When Pd5Bi2 (Cccm) is calculated with r²SCAN, the mean atoms-in-molecules (AIM) charge on Pd is -0.23 e and the mean atoms-in-molecules (AIM) charge on Bi is 0.57 e.